* ordered Ga0.5Al1.5PBi (space group R3m), +0.75% biaxial strain in the (0001) plane: SG4 lowest q = 0 optical phonon frequency ν_opt (minus sign if imaginary) 24.59 1/cm